## gas-phase reaction W(NEt2)6 → W(NHEt)(NEt2)5 + C2H4
r2SCAN-D4//PBE0-D3(BJ) results
remark: not checked against measurements
reaction enthalpy at 298 K: 44.4 kJ/mol

## gas-phase oxidative addition RhCp(CO) + CH3CH2I → Rh(C2H5)CpI(CO)
ωB97M-V//ωB97X-D3(BJ) results
remark: this method missed its lab check on transition metals' reaction enthalpies
reaction enthalpy at 298 K: -188.8 kJ/mol
Gibbs energy of reaction at 100 °C and 1 bar: -118.6 kJ/mol
Gibbs energy of reaction at 200 °C and 1 bar: -99.3 kJ/mol
Gibbs energy of reaction at 300 °C and 1 bar: -80.0 kJ/mol
Gibbs energy of reaction at 400 °C and 1 bar: -60.9 kJ/mol

## the gas-phase reaction Al(CH3)I2 → AlI + CH3I
r2SCAN+rVV10//PBE0-D3(BJ) results
remark: not checked against measurements
reaction enthalpy at 298 K: 279.6 kJ/mol

## gas-phase reaction AlH2(NMe2) → AlH3 + MeN=CH2
CCSD(T)//PBE0-D3(BJ) results
remark: not checked against measurements
reaction enthalpy at 298 K: 188.9 kJ/mol

## gas-phase reaction Hf(MeCp)2Me(OMe) + NH3 → Hf(MeCp)2(NH2)(OMe) + CH4
ωB97M(2)//PBE0-D3(BJ) results
remark: not checked against measurements
reaction enthalpy at 298 K: -90.7 kJ/mol

## gas-phase reaction Al(C2H5)2(CH3) → Al(C2H5)2 + CH3
ωB97M-V//PBE0-D3(BJ) results
remark: not checked against measurements
reaction enthalpy at 298 K: 355.5 kJ/mol

## the gas-phase reaction CoCp2 → CoCp + Cp
PBE0-D3(BJ) results
remark: not checked against measurements; a ground state's spin is unsure
reaction enthalpy at 298 K: 346.0 kJ/mol
reaction entropy at 298 K and 1 bar: 197 J/(mol K)

## gas-phase reaction CH3CH2CH2N(CH3)CH3 → CH3N(CH2)CH3 + C2H5
PBE0-D3(BJ) results
remark: not checked against measurements
reaction enthalpy at 298 K: 317.4 kJ/mol
reaction entropy at 298 K and 1 bar: 200 J/(mol K)

## gas-phase reaction Co(acac)3 → Co(acac)2 + acac, acac: acetylacetonate
rev-vdW-DF2//PBE0-D3(BJ) results
remark: not checked against measurements
reaction enthalpy at 298 K: 293.7 kJ/mol

## the gas-phase reaction AlH2(OtBu) → AlH + tBuOH
CCSD(T)//PBE0-D3(BJ) results
remark: not checked against measurements
reaction enthalpy at 298 K: 249.8 kJ/mol

## gas-phase reaction CH3NH2 → CH2NH2 + H
r2SCAN+rVV10//PBE0-D3(BJ) results
remark: not checked against measurements
reaction enthalpy at 298 K: 365.3 kJ/mol

## the gas-phase reaction MoHCp(CO)3 → MoCp(CO)3 + H
PBE0-D3(BJ) results
remark: not checked against measurements
reaction enthalpy at 298 K: 274.8 kJ/mol
reaction entropy at 298 K and 1 bar: 108 J/(mol K)